Calculated properties

formula & symmetry & case & method & remark & result \\
\hline
isolated neutral Y–Pt atom pair & - & lowest-energy state found, separate α and β spatial orbitals & scalar-relativistic r²SCAN & - & expectation value of the total spin-squared operator S² at r = 1.4 Å 0.75; expectation value of the total spin-squared operator S² at r = 1.5 Å 0.75; expectation value of the total spin-squared operator S² at r = 1.6 Å 0.75; expectation value of the total spin-squared operator S² at r = 1.8 Å 0.75; expectation value of the total spin-squared operator S² at r = 2 Å 0.76 \\
amorphous In-Zn mixed oxide with a molar In-to-Zn ratio of 5:1 & - & O atom (neighbours In at 2.09 Å (which has 5 O), In at 2.11 Å (5 O), In at 2.35 Å (6 O), In at 2.39 Å (6 O)), defect-free, melt-quenched sample 2 & HSE06 ΔSCF on r²SCAN geometries & not checked against measurements; a learned potential made the glass & XPS chemical shift ΔE$_b$ of the O 1s level relative to its mean in the defect-free film 0.56 eV \\
amorphous In-Ga mixed oxide with a molar In-to-Ga ratio of 1:5 & - & O atom (bonded to 3 Ga; 3.15 Å from the defect) at interstitial H (charge +1; as a hydroxyl; nearest metals Ga at 2.3 Å, Ga at 2.6 Å, Ga at 2.6 Å, Ga at 2.7 Å and Ga at 2.9 Å) & r2SCAN meta-GGA & such values missed their lab check; a learned potential made the glass & ¹⁷O quadrupolar coupling constant C_Q 5.53 MHz; EFG asymmetry parameter η 0.33 \\
CH$_3$CHCO/Co(0001) adsorption system & - & - & RPBE//rev-vdW-DF2 & the same calculation in rev-vdW-DF2 missed its lab check & chemisorption or physisorption energy (negative if bound) -0.40 eV; energy of formation from CH$_4$(g), H$_2$O(g) and H$_2$(g) 4.32 eV \\
zinc-blende Si$_{0.5}$Ge$_{0.5}$ & F-43m & missing Ge atom, an ordered alloy, charge -1, spin 1/2, about Cs symmetry, nucleus: Si with 4 Ge at 2.40 to 2.43 Å, 7.52 Å from the atom with the most spin & DD-PBE0 on HSE06 geometries & a lower, rearranged state exists; the state is in doubt; the ground state is unsure & spin density integrated over the atom's Voronoi cell 0.033 electrons \\
bare Mo(110) surface & - & reaction [C5H13O2Si]* + Ru(EtCp)2 → EtCp* + [C5H13O2Si]Ru(EtCp)* (Ru(EtCp)2 = bis(ethylcyclopentadienyl)ruthenium) at a full inhibitor layer of trimethoxy(propyl)silane (bound by Si(nPr)(OMe)3 → SiC5H13O2* + CH2O* + ½ H2; 2.0 per nm²), A = 1.54 nm², P = 10 Pa & transition-state theory on r²SCAN+rVV10 & not checked against measurements; from a constrained structure, not a true saddle; with estimated vibrations & base-10 logarithm of the Arrhenius A factor for reaction from the adsorbed precursor state in s⁻¹ at 250 °C 12.9; log10 of the surface reaction rate constant relative to the adsorbed state, k in s⁻¹, T = 250 °C -23.6 \\
wet-etch step in which aqueous OH⁻ cleaves SiF$_3$-H at the Si-H bond & - & 3 additional explicit water molecules, 1 M etchant, associative mechanism & LC-ωPBE-D3(BJ)/SMD//B3LYP-D4 & this method missed its lab check & effective activation Gibbs energy at 25 °C (maximum rise above the lowest preceding minimum, reactants included) 94.8 kJ/mol; log10 of the reaction rate per bond in 1/s from the Eyring equation at 25 °C with 1 M etchant -3.8 \\
electron-induced dipolar dissociation (DD) of an isolated BiH molecule into Bi⁺ and H⁻ & - & - & ωB97M-V//ωB97X-D3(BJ) & not checked against measurements; an atom's spin-orbit lowering may be too small & thermochemical onset at 0 K 8.69 eV \\
gaseous Si(OSiH3)3(cyclo[CHCHCHCHCH]) & - & - & ωB97X-D3(BJ) & - & magnitude of the dipole moment 0.71 D \\
amorphous In-Ga-Zn oxide (In:Ga:Zn = 1:2:1) & - & In atom (neighbours O at 2.06, 2.09, 2.12, 2.17 and 2.37 Å; nearest metal Zn at 2.86 Å; 3.92 Å from the defect) at an O vacancy (charge +2; the missing O was bonded to 1 In and 2 Ga; nearest metals In at 1.8 Å, Ga at 1.9 Å, Ga at 2.2 Å, Ga at 3.5 Å and Zn at 3.7 Å) & LAK on r²SCAN geometries & such values missed their lab check, which had only other elements; a learned potential made the glass; includes a lasting rearrangement of the glass & C_Q(¹¹⁵In) 232 MHz; EFG asymmetry parameter η 0.38 \\
N dangling bond (backed by three Ga) with O in place of the N near the interface of Si3N4 on the polar faces of GaN & - & 1.0 Å inside GaN from interface 2, Si$_3$N$_4$/GaN on the (000-1) N face & HSE06 hybrid DFT & one site in one model; not checked against measurements & passivation reaction energy (negative if exothermic) exchanging atoms with O2 molecules and N2 molecules (Fermi level at mid-gap of GaN) -4.07 eV \\
zinc-blende BP & F-43m & Ta on B's site, neutral, 2 unpaired electrons & r2SCAN meta-GGA & - & Ta-P bond length (4 nearest P atoms) 2.30 Å; force constant k of the Ta–P stretch (4 nearest P atoms) 18.3 eV/Å² \\
amorphous In-Ga-Zn oxide (In:Ga:Zn = 1:3:2) & - & In atom (neighbours O at 2.05, 2.05, 2.11, 2.24 and 2.35 Å; nearest metal Zn at 3.17 Å), defect-free, quenched sample 4 & HSE06 ΔSCF on r²SCAN geometries & not checked against measurements; a learned potential made the glass & XPS chemical shift ΔE$_b$ of the In 3d level relative to its mean in the defect-free film 0.09 eV \\
an isolated pair of neutral Y and Rh atoms & - & lowest electronic state found, relative to the separate atoms & scalar-relativistic PBE0 & not checked against measurements & pair potential V(r) at r = 0.7 Å 860.0 eV; pair potential V(r) at r = 0.8 Å 517.6 eV; pair potential V(r) at r = 0.9 Å 307.0 eV; pair potential V(r) at r = 1 Å 182.5 eV; pair potential V(r) at r = 1.1 Å 109.1 eV; pair potential V(r) at r = 1.2 Å 64.95 eV \\
Si–Ge bond cleavage in SiH$_2$(OH)-Ge(GeH$_3$)$_3$ (a cluster model of SiGe) by HF$_2$⁻ in aqueous solution & - & 3 additional explicit water molecules, 1 M etchant, associative mechanism & B3LYP-D4/C-PCM & this method missed its lab check; ωB97M-V's barriers for Ge and SiGe are far above those from measured etch rates & free-energy increase ΔG at 25 °C between the two states identified by ωB97M-V as setting the barrier 57.6 kJ/mol \\
adsorbate-free β-Si$_3$N$_4$(0001) & - & Hf atom (bonded to 9 N of the surface) of the adsorbed product of the step HfCl3* → HfCl2* + Cl* (earlier: HfCl4 dissociates at its bond to Cl), surface coverage 0.67 nm⁻² & r²SCAN on r²SCAN+rVV10 geometries & the surface is metastable, as it has a lower form; the product may have lower forms; less sure, as electrons probably drifted into a level that the hole pulls down & Hf Bader charge (core-hole state, incl. hole charge) 2.26 e; adsorbate's uptake of Bader electrons in response to core ionisation (overstates the charge transfer) 0.97 \\
amorphous SiO2 with 4.1 Si-CH3 per nm² & - & C atom (in a molecule with no bond to the surface; bonded to N and 2 C; C-N 1.36 Å, C-C 1.39 to 1.41 Å) of intact adsorbed benzotriazole, coverage 0.69 per nm² & r²SCAN ΔSCF on r²SCAN+rVV10 geometries & its lab check passed, but had no case like this; one small patch, and a learned potential made the glass & C 1s core ionization energy (relative to the vacuum level of the surface with no adsorbate, calibrated using one experimental peak) 290.48 eV \\
gaseous Zn(SiH3)2 & - & name: bis(silyl)zinc & ωB97X-D3(BJ) & - & centre-to-ligand Zn–Si distance 2.377 Å; Si–Zn–Si angle 180 deg \\
amorphous oxide with a metal composition of In:Ga:Zn = 3:1:1 & - & In atom (bonded to 5 O; 3.69 Å from the defect) at an O vacancy holding one H (charge -1; as H on metal; the missing O was bonded to 2 In and 1 Zn; nearest metals Ga at 1.1 Å, Zn at 1.8 Å, Zn at 2.0 Å, In at 3.3 Å and Zn at 3.4 Å) & HSE06 on r²SCAN geometries & such values missed their lab check, which had only other elements; a learned potential made the glass; it may ionize in a larger cell; metals trap two of the electrons, and in HSE06 such forms are almost never as stable as charge +1 & C_Q(¹¹⁵In) -303 MHz \\
an adlayer of MoCp on Mo/Si-terminated tetragonal MoSi2(110) & - & 1.25 nm² cell & r²SCAN+rVV10//rev-vdW-DF2 & not checked against measurements & average formation energy per adsorbate at a coverage of 0.8 nm⁻², relative to bulk Mo and gas-phase CH$_4$ and H$_2$ 5.65 eV; average formation energy per adsorbate at a coverage of 2.4 nm⁻², relative to bulk Mo and gas-phase CH$_4$ and H$_2$ 5.31 eV; average formation energy per adsorbate at a coverage of 4.8 nm⁻², relative to bulk Mo and gas-phase CH$_4$ and H$_2$ 6.37 eV; average formation energy per adsorbate at a coverage of 5.6 nm⁻², relative to bulk Mo and gas-phase CH$_4$ and H$_2$ 6.79 eV \\
a Ga dangling bond (backed by two As and one O) near the interface of Al2O3 on cation-terminated In0.5Ga0.5As(001) & - & 0.5 Å into the In0.5Ga0.5As from interface 1, the upper cation-terminated (001) face of In0.5Ga0.5As against Al2O3, total charge -1, reaction: Ga-H + H in a bond of the channel → bare Ga + H2 & HISS & one path at one site in one model; the bonds that change differ from those named; not checked against measurements & energy of the initial state relative to the neutral dangling bond alone, H2 in the gas and an electron at the conduction edge of In0.5Ga0.5As 0.01 eV; energy of the transition state relative to the neutral dangling bond alone, H2 in the gas and an electron at the conduction edge of In0.5Ga0.5As 0.73 eV; energy of the final state relative to the neutral dangling bond alone, H2 in the gas and an electron at the conduction edge of In0.5Ga0.5As 0.37 eV \\
water attack on cluster-modeled Y$_2$O$_3$ (Y(OH)$_2$(H$_2$O)-OY(OH)$_2$(H$_2$O)) with Y-O bond rupture in aqueous solution & - & extra explicit H2O: 3, medium: pure water, reaction: hydrolysis & B3LYP-D4/C-PCM & this method missed its lab check; rough, as its top isn't a saddle; the metal has fewer neighbors than in many solids, so may react far more easily than its film; the metal may hold too few waters; ωB97M-V's barriers on metals are below measured ones; forms with a further bridge, which can be much lower, were left out & free-energy increase ΔG at 25 °C between the two states identified by ωB97M-V as setting the barrier 25.9 kJ/mol \\
a 3-layer stack of WS2 in AbA BcB CbC stacking & - & sites lettered from the bottom, anions in capitals & optB86b-vdW & not checked against measurements & a (fixed at the monolayer value) 3.168 Å; interlayer adhesion energy per interface 25.15 meV/Å²; potential step (top vacuum minus bottom vacuum) -57.3 mV; vertical 2D polarization (up is positive) -0.507 pC/m \\
F at the Σ5 (210)[001] symmetric tilt grain boundary in fcc Rh & - & interstitial, 6.19 solute atoms per nm² & PBEsol + Landauer transport & the same calculation in r2SCAN missed its lab check on pure metals' clean boundaries; the solute changed the boundary's structure & Δγ$_{GB}$ (specific resistance change from the clean GB) 0.173 fΩ m²; AR 0.491 fΩ m²; mean electron reflection probability 53.5 %; Landauer conductance per unit cross-sectional area 1.089 ×10¹⁵ S/m² \\